Simulation summary

BaTiSi₃O₉ (space group No. 188) was studied in DFT-HSE06, where its calculated direct band gap equals 5.06 eV.